Calculated properties

compound & symmetry & case & method & result \\
\hline
KRb3Li2Bi2 & Pm & - & MACE-MPA-0 (machine-learned potential) & v$_t$ (polycrystal) 1.414 km/s; elastic-constant Debye temperature T$_D$ 135.7 K \\
BAl$_3$N$_2$P$_2$ & P3m1 & - & MS0 & volume per atom 14.3 Å³/atom \\
Zr$_2$AlN & R$\bar{3}$m & on the lattice of Zr2InN & r2SCAN & density of states N(E) averaged over approximately E$_F$ ± 0.2 eV 0.398 states/eV per atom; mean Fermi velocity ⟨v$_F$⟩ 4.513 10⁵ m/s \\
HfSn$_2$Se$_6$ & R$\bar{3}$ & +2.4% uniaxial strain along [11-20] & r²SCAN+D3(BJ) & lowest ω$_{opt}$(Γ) (< 0 if imaginary) 27.40 cm⁻¹ \\
BaRh$_2$In & R$\bar{3}$m & - & PET-OMAD-S (machine-learned potential) & shear modulus (VRH average) 28.64 GPa; VRH Young's modulus 74.94 GPa; c$_{11}$ 163.5 GPa; c$_{12}$ 83.71 GPa; c$_{13}$ 12.72 GPa; c$_{33}$ 93.31 GPa \\
K2MgHfTe4 & I-42m & - & PBEsol & ΔH$_f$ -0.87 eV/atom \\
AgAlSnTe$_4$ & I$\bar{4}$ & - & PBEsol & volume per atom 32.1 Å³/atom \\
Pb$_2$MgSSe$_2$ & Imm2 & - & r2SCAN & m$_e$* 0.24 mₑ \\